Task: estimate the optB86b-vdW result for a parallel-aligned van der Waals bilayer of WSi2N4 with an AbBcBbA bottom layer and a BcCaCcB top layer (with +2% biaxial strain applied, stacking notation starts at the bottom, capitals mark anions) (remark: not checked against measurements).
Answer: vertical separation between the closest atomic planes of neighboring layers 2.974 Å, electrostatic potential of the top vacuum region relative to the bottom one 179.4 mV, interlayer shear mode frequency in the rigid-layer approximation 16.2 cm⁻¹, interlayer breathing mode frequency in the rigid-layer approximation 28.0 cm⁻¹ and interlayer electrostatic potential difference (top minus bottom, averaged over each layer's atoms) 175.2 mV